DFT-PBEsol predicts that Ge3Se4 in C2/m has a volume of 22 A^3/atom.